{"formula": "wurtzite AlN", "case": "beryllium-vacancy pair (Be(Al)–V(Al)), charge -1, spin 3/2, about Cs symmetry, nucleus: Al with 4 N at 1.87 to 1.89 Å, 5.02 Å from the atom with the most spin", "xc": "HSE", "remark": "a state with opposed spins is lower; the ground state is unsure; the sign means little, as η is near 1", "²⁷Al quadrupolar coupling constant [MHz]": -2.90, "electric field gradient asymmetry parameter": 0.91}